{"compound": "reduced-density amorphous InGaZnO4 (ρ = 5.53 g cm⁻³)", "system": "random O atom, pristine", "method": "r2SCAN with half a core hole", "remark": "such values missed their lab check; a learned potential made the glass", "mean of 32 site-resolved O K-edge NEXAFS onsets (threshold of 0.25 Mb, spectra broadened by 1 eV and calibrated to the experimental peak of ZnO) [eV]": 531.92, "onset energy E_onset of the O K absorption edge at 0.25 Mb (smallest of 32 site values, 1 eV broadening, calibrated against the measured ZnO peak) [eV]": 531.24, "O K-edge XANES onset energy (maximum across 32 sites, 0.25 Mb cross-section criterion, 1 eV broadening, energy scale aligned with the measured ZnO peak) [eV]": 532.79, "site-to-site variation in the oxygen K-edge onset (1σ, 32 sites) [eV]": 0.47, "mean E_onset at the O K edge (4 sites bonded to 2 In + 1 Ga, threshold 0.25 Mb, broadening 1 eV, calibrated to expt. ZnO peak) [eV]": 531.79, "3-site average of the K-shell photoabsorption threshold Eth of O in a coordination environment of 2 In, 1 Ga and 1 Zn (0.25 Mb crossing, 1 eV smearing, calibrated to the experimental ZnO peak position) [eV]": 532.03}